Calculated properties

ordered Ge0.25Si0.75 (P-4m2), P interstitial, ordered phase of the alloy
functional: r2SCAN with HSE06 band edges
remark: a lower state may be missing; a charge may not be stable; this method missed its lab check
(+/0) charge transition level above the VBM: 0.40 eV
(+/0) charge transition level below the CBM: 0.52 eV
(0/-) charge transition level above the VBM: 0.59 eV
(0/-) charge transition level below the CBM: 0.34 eV

2H-WSe2 (P63/mmc), Zn substituting for W
functional: DD-RSH-CAM
remark: a charge may not be stable
(+/0) charge transition level above the VBM: 0.01 eV
(+/0) charge transition level below the CBM: 1.50 eV